DFT results

Within MACE-MPA-0+D3(BJ) (machine-learned potential), monoclinic ScCd2NaSe3S (space group Cm) (remark: without LO-TO splitting) is found to have a highest-frequency Γ mode without LO–TO splitting of 329 1/cm.
orthorhombic AuNaS (space group Cmcm) was studied in PBEsol (remark: without LO-TO splitting), where its highest-frequency Γ mode without LO–TO splitting equals 352 1/cm.